formula  symmetry  case  method  remark  result
amorphous SiO2 with 4.1 Si-CH3 per nm²  -  surface C atom (bonded to 3 H, and to B of the adsorbate; 1.2 Å above the adsorbate-free surface's top heavy atom) beside reacted BCl3 (split into CH3BCl2 (with CH3 from the slab, with no bond to the surface) and Cl (on Si)), coverage 0.69 per nm²  HSE06 ΔSCF on r2SCAN+rVV10 geometries  its lab check passed, but had no case like this; one small patch, and a learned potential made the glass; other products may be lower  BE(C 1s) relative to E_vac of the surface prior to adsorption (single-line experimental calibration) 289.49 eV
GaN  -  manganese substitutional on gallium (MnGa), charge -1, spin 5/2, about C3v symmetry, nucleus: Ga with 4 N at 1.90 to 1.96 Å, 3.19 Å from the atom with the most spin, mean of 6 alike  PBEsol on HSE06 geometries  the isotropic part lacks core polarization  A_iso(⁶⁹Ga) 11.8 MHz; ⁶⁹Ga anisotropic hyperfine parameter b (A∥ = a + 2b) 0.57 MHz
host Zn-O bond close to the interface of an amorphous HfO2 film on amorphous InGaZnO4  -  0.4 Å into the amorphous HfO2 from interface 1, total charge 0, reaction: Zn-O + H2 → Zn-H + H-O  RPBE  one path at one site in one model; the reactants have a lower arrangement; not checked against measurements  formation energy of the initial state from the neutral site and gas-phase H2 1.92 eV
one Al atom on free-standing monolayer h-BN with a single B vacancy, at 2% biaxial tension  -  -  r2SCAN+rVV10  this method missed its lab check  E_b at the lowest-energy site, relative to the free atom (positive = bound) 11.44 eV; ΔE at the most stable site vs. bulk Al -7.71 eV; energy at the global minimum site vs. adatom on the pristine sheet -11.11 eV
pristine (100) facet of Cu  -  ordered monolayer of the thiol C6H6S (R-SH → RS* + ½ H2, R = phenyl), 4.51 molecules per nm², 2 per cell  optB88-vdW on rev-vdW-DF2 geometries  not checked against measurements; without the metal adatoms that real thiolates bind  monolayer formation energy per molecule from the uncoated substrate and the vapor (negative values favorable) -1.83 eV
dissociative attachment process e + VO(OH)3 → O⁻ + V(OH)3 in the gas phase  -  -  r2SCAN-D4//ωB97X-D3(BJ)  not checked against measurements  thermochemical onset at 0 K 5.24 eV
a-In-Zn-O (cation ratio In:Zn = 1:5)  -  O atom (bonded to 1 In and 3 Zn; 2.71 Å from the defect) at interstitial H (charge -1; as H on metal; nearest metals Zn at 1.7 Å, Zn at 1.9 Å, In at 2.5 Å, Zn at 2.6 Å and Zn at 2.7 Å)  r²SCAN  not checked against measurements; a learned potential made the glass; usually not the lowest form at this charge; without the cell's charged background, about 0.2 eV higher per unit of positive charge; with the core hole its sign may differ  initial-state contribution to the O 1s binding energy shift from the average over O atoms in the defect-free film 0.15 eV; change in the atom's initial-state O 1s binding energy on introducing the defect 0.01 eV
second transition state in the aqueous cleavage of the Ge-Ge bond of GeH(GeH3)2-GeH3 (a cluster model of germanium) by OH⁻  -  3 further explicit waters, etchant at 1 mol/L, direct path with no adduct; at this point: H transfer  ωB97M-V/SMD//B3LYP-D4  -  IAO partial charge of the central Ge 0.56 e; leaving Ge atom charge (IAO) -0.04 e
H2O* + I* → HI* + OH* on Si-terminated CoSi2(111)  -  -  harmonic transition-state theory on r2SCAN+rVV10//rev-vdW-DF2  the same calculation in rev-vdW-DF2 missed its lab check on barriers; no saddle, and the path may rise further  log10 k_fwd (s⁻¹ per site, unit coverages) at 200 °C 4.9; log10 k_fwd (s⁻¹ per site, unit coverages) at 300 °C 6.1; log10 k_fwd (s⁻¹ per site, unit coverages) at 400 °C 7.0; log10 of the site-normalized backward rate constant in s⁻¹ at unit coverages, 300 °C 12.4
clean RuAl(110)  -  Si atom (bonded to 2 N and 2 C) of intact adsorbed SiMe2(NMe2)2, coverage 1.00 per nm²  r2SCAN on r2SCAN+rVV10 geometries  -  Bader charge on Si in the ground state 2.88 e
V_O defect in amorphous In-Ga-Zn oxide, In/Ga/Zn = 3/1/2  -  168-atom sample no. 6, Fermi level at the conduction band minimum, against ½O2  HISS  a learned potential made the glass; not checked against measurements; the highest saddle's energy is only estimated; corrected for the glass's own relaxation; a lower path may be missing  E_form,min + E_mig (long-range), charge +2 4.14 eV
amorphous indium gallium zinc oxide with an atomic ratio of In:Ga:Zn = 2:1:2  -  O atom (bonded to 2 Ga and 1 Zn; 3.78 Å from the defect) at interstitial H (charge -1; as a hydroxyl; nearest metals Zn at 2.4 Å, Ga at 2.5 Å, Ga at 2.6 Å, In at 2.8 Å and Ga at 2.8 Å)  r²SCAN  not checked against measurements; a learned potential made the glass; the structure isn't a minimum in HSE06; it may ionize in a larger cell; metals trap two of the electrons, and in HSE06 such forms are almost never as stable as charge +1; includes a lasting rearrangement of the glass; without the cell's charged background, about 0.2 eV higher per unit of positive charge; with the core hole its sign may differ  initial-state contribution to the O 1s binding energy shift from the average over O atoms in the defect-free film -0.19 eV; change in the atom's initial-state O 1s binding energy on introducing the defect -0.30 eV
Cl2 adsorption complex on clean Ru(0001)  -  coverage 0.99 per nm², reacted: split into 2 × Cl (on Ru), 1 Cl-Cl bond opened  rev-vdW-DF2  the same calculation in r2SCAN+rVV10 missed its lab check  energy of reactive adsorption from the gas phase, negative for exothermic adsorption -5.18 eV
the reaction NH3* + F* → NH2* + HF* on Mo(321) precovered with 7.2 F per nm²  -  1.11 nm² cell  harmonic transition-state theory on r2SCAN+rVV10//rev-vdW-DF2  the same calculation in rev-vdW-DF2 missed its lab check on clean surfaces' barriers; an adsorbed state may be short-lived  log10 of the site-normalized backward rate constant in s⁻¹ at unit coverages, 300 °C 10.0
second transition state in the aqueous cleavage of the Ti-N bond of Ti(OOH)(OH)2-NHTi(OH)3 (a cluster model of titanium nitride in peroxide) by HF  -  3 further explicit waters, etchant at 1 mol/L, a path on which the metal first binds the new group; at this point: Ti-N breaks  B3LYP-D4/C-PCM  -  Ti–N distance to the leaving group 3.103 Å; magnitude of the imaginary wavenumber 75 1/cm
Mo substituting for one Pd atom at a depth of 3.9 Å in Pd(100)  -  -  r2SCAN+rVV10 on rescaled rev-vdW-DF2 geometries  the same calculation in rev-vdW-DF2 missed its lab check on pure metals  Mo_Pd defect formation energy with chemical potentials from solid Mo and solid Pd -1.29 eV
cleavage of chlorine from surface-bound SiHCl, with SiH and Cl both staying adsorbed, on TaSi2(10-12) terminated by silicon  -  -  harmonic transition-state theory on rev-vdW-DF2  this method missed its lab check on barriers  log10 k_f(200 °C) in s⁻¹ 5.8; log10 k_f(300 °C) in s⁻¹ 7.1; log10 k_f(400 °C) in s⁻¹ 8.0; log10 of the site-normalized backward rate constant in s⁻¹ at unit coverages, 300 °C 3.9
gas-phase dissociative ionization e⁻ + AlMe(OMe)2 → AlMe(OMe)⁺ + OCH3 + 2 e⁻  -  -  B2GP-PLYP-D3(BJ)//ωB97X-D3(BJ)  not checked against measurements  thermochemical onset at 0 K 11.25 eV
hexagonal Zr5Sn3C  P63/mcm  r2SCAN structure  r²SCAN  -  areal ballistic conductance for transport normal to the (0001) plane 0.459 ×10¹⁵ S/m²; areal ballistic conductance for transport normal to the (10-10) plane 0.257 ×10¹⁵ S/m²; areal ballistic conductance for transport normal to the (11-20) plane 0.260 ×10¹⁵ S/m²; areal ballistic conductance for transport normal to the (10-11) plane 0.408 ×10¹⁵ S/m²
gas-phase dissociation TaMeCl3 → TaCl3 + CH3  -  -  ωB97M-V//ωB97X-D3(BJ)  not checked against measurements; a ground state's spin is unsure; spin-contaminated  bond dissociation energy (BDE) at 0 K 2.79 eV
anion-substituted WZ ZnO ([Se] = 4.17% of anions)  -  stress-free, Zn48O46Se2 cell  r2SCAN+rVV10  not checked against measurements  ε_⊥^S (static, E ⊥ c) 9.07; static dielectric constant along c at fixed strain 10.07
HfO2(001) (monoclinic, fluorinated, bridging F: 7.6 nm⁻²)  -  Mo atom (bonded to 2 O and 2 Cl, and to O of the surface) of intact adsorbed MoO2Cl2, coverage 0.95 per nm²  r2SCAN ΔSCF on r2SCAN+rVV10 geometries  its lab check passed, but had no case like this; one of several forms of this termination; the surface is metastable, as it has a lower form; partly dissociated, with a bond stretched by over 18%; its calibration, in a metal, may not carry over; less sure, as electrons probably drifted into a level that the hole pulls down; functionals disagree widely; less sure for a transition metal in a compound  BE(Mo 3d5/2) relative to E_vac of the surface prior to adsorption (single-line experimental calibration) 238.68 eV
a-In-Zn-O (cation ratio In:Zn = 1:3)  -  metal with a share of the trapped electrons at interstitial H (charge -1; with two electrons trapped on metals)  HSE06 ΔSCF on r2SCAN geometries  not checked against measurements; a learned potential made the glass; without the cell's charged background, about 0.2 eV higher per unit of positive charge; most sites may ionize in a larger cell; some sites include a lasting rearrangement of the glass; most sites are probably less stable than at charge +1  Zn 2p BE shift vs. the defect-free film's Zn mean (lowest of 9 Zn sites) -0.80 eV; Zn 2p core-level binding energy shift relative to the Zn average in the defect-free film (maximum over 9 sites where the atom is Zn) 0.07 eV
gas-phase reaction AsH2(OtBu) → AsH2(OH) + Me2C=CH2  -  -  CCSD(T)//PBE0-D3(BJ)  not checked against measurements  ΔH(298 K) of reaction 63.4 kJ mol⁻¹